Task: estimate the PBEsol+DMFT result for r-TiAl2.
Answer: largest local d moment surviving at long times in the paramagnet 0.110 μB, largest instantaneous d-shell magnetic moment 1.651 μB and m*/m_band 1.147

Q: What does PET-MAD-S 1.6 (machine-learned potential) give for Ti2TaNb5 (P42/mmc)?
A: The bulk modulus B is 119 GPa.

Task: estimate the r²SCAN result for Ge8Si7C (R3m).
Answer: ρ_calc 4.051 g/cm^3, ⟨dNN⟩ 2.318 angstrom, lattice parameter a 3.854 angstrom, lattice constant c 75.52 angstrom and mean radius of the first coordination shell around the germanium site 2.368 angstrom

Q: What does PBEsol give for Fe2Rh8Zn2SnPb3 (I4/mmm) (+0.8% [001] uniaxial strain)?
A: The mean transverse strain ε_trans is -0.328 %.

Task: estimate the MS-PBEl result for CrMn2Pt (Fm-3m) (remark: doubtful).
Answer: magnetic moment 1.30 Bohr magnetons per atom

Q: What does r²SCAN give for AmCl2 (P21/c) (remark: doubtful; without LO-TO splitting)?
A: The top zone-centre optical mode is 219 cm-1.

Q: What does PBEsol+DMFT give for VFe8 (I4/mmm)?
A: The largest local d moment surviving at long times in the paramagnet is 1.652 μB and the largest instantaneous d-shell magnetic moment is 2.276 μB.

Task: estimate the EAM (force field) result for Co2Cu (P2/m).
Answer: bulk modulus B 161 GPa

Task: estimate the r²SCAN+D3(BJ) result for TiPt2Se3Te3 (P31m) (+1.2% biaxial strain parallel to (0001)).
Answer: relative change in the (0001) interplanar spacing -2.720 %

Task: estimate the MACE-MPA-0 (machine-learned potential) result for MgPbSnTe3 (P3m1).
Answer: single-crystal elastic constant C44 29.58 GPa, VRH Poisson's ratio 0.277, longitudinal wave speed cL in a polycrystal 3.273 km/s, shear sound speed (polycrystalline) 1.819 km/s and Debye temperature from elastic wave velocities 190.5 K

Task: estimate the HSE06 result for NaBaCdSb (P4/nmm) (remark: doubtful).
Answer: electronic DOS in a window of about ±0.2 eV centered on the Fermi energy 0.338 states/eV per atom

Task: estimate the r²SCAN result for Ba2HgSbBi (Cmc21) (+0.75% biaxial strain in the (001) plane).
Answer: lattice parameter a 5.024 angstrom, lattice parameter b 18.84 angstrom, lattice constant c 8.310 angstrom, ρ_calc 6.807 g/cm^3, ⟨dNN⟩ 3.220 angstrom and min. Ba–1NN distance 3.458 angstrom